Computed values

SG4 run on CuNb5Pt4 (110) surface [P4/mmm], 3.9 Å slab (remark: doubtful: it includes the strain energy of another functional's geometry) finished: surface energy = 2.6 J/m2
DFT (r2SCAN) run on MnNiSn (110) surface [F-43m], 6.1 Å slab finished: surface energy = 1.3 J/m2
DFT (r2SCAN) run on Ge5Y2 (100) surface [Pmmn], 5.8 Å slab finished: surface energy = 1.1 J/m2
DFT (PBEsol) run on Zr3Ru2NiGa3 [P-62m], (10-10) surface, 18.4 Å film finished: surface energy = 2.2 J/m2
hybrid DFT (HSE06) run on C2Sn2Ta3Ti (11-20) surface [P3m1], 8.0 Å slab (remark: doubtful: it includes the strain energy of another functional's geometry) finished: surface energy = 2.1 J/m2
DFT (r2SCAN) run on O6Ta2Ti (001) surface [P42/mnm], 17.8 Å slab finished: surface energy = 1.6 J/m2
r2SCAN+rVV10 run on C3Hf6N2O (100) surface [C2/m], 6.8 Å slab finished: surface energy = 2.4 J/m2
hybrid DFT (HSE06) run on TaAu2Cu [P4/mmm], (110) surface, 6.2 Å film (remark: doubtful: it includes the strain energy of another functional's geometry) finished: surface energy = 1.6 J/m2